Calculated properties

Compound	Symmetry	Theory	Remark	Net moment [μB per atom]
Dy3GaSe2	Immm	r²SCAN	4f moments left out	0.00
Zn7PdIn16O32	P-43m	r²SCANh	the magnetic order is undecided	0.04